Within rev-vdW-DF2, trigonal ordered MoSSe0.5Te0.5 (P3m1, trigonal) is found to have a cell volume per atom of 20.1 Å3/atom.

Within HSE06 hybrid DFT, monoclinic K2Li2HfSe4 (C2/m, monoclinic) is found to have a cell volume per atom of 24.4 Å3/atom.